* Ir3NiB3 in R-3, neutral Ni-on-Ir antisite (Ni_Ir), 28-atom cell: DFT-r2SCAN average outward relaxation of the first-neighbor shell around the defect -0.034 Å, largest displacement of a host atom 0.120 Å
* TaSi4C5 in P3m1, Sb-on-Ta substitution (Sb_Ta), 1 in 4: HSE03 DOS within ~0.4 eV of EF 0.152 states/eV per atom